Simulation summary

| compound | space group | system | method | remark | result |
|---|---|---|---|---|---|
| orthorhombic Ti-Pd-Al compound Ti3PdAl2(100) slab | Cmmm, #65 | 5.7 Å thin film | r2SCAN meta-GGA | - | E_surf 1.9 J/m^2 |
| tetragonal phosphonium bromide (PH4Br) | P4/nmm, #129 | two-dimensional crystal, 1-layer | PBEsol+D3(BJ) | doubtful | electron band mass 1.41 m_0 |